DFT results

Task: estimate the r²SCAN result for Zr<sub>2</sub>Co<sub>6</sub>B [Fm-3m].
Answer: elastic tensor component C<sub>11</sub> 303 GPa, elastic tensor component C<sub>12</sub> 163 GPa and elastic tensor component C<sub>44</sub> 108 GPa

Task: estimate the r2SCAN+rVV10 result for CaRe<sub>3</sub>(OH)<sub>3</sub>S<sub>4</sub>·3H<sub>2</sub>O [P-3].
Answer: formation energy from the elements -1.2 eV/atom